First-principles data

Formula  Symmetry  Case  Theory  Vacuum work function [eV]
Mg2B  P-3m1  (0001) surface  r2SCAN  4.00
NbPt3  Pmmn  (001) surface  r2SCAN+rVV10  5.33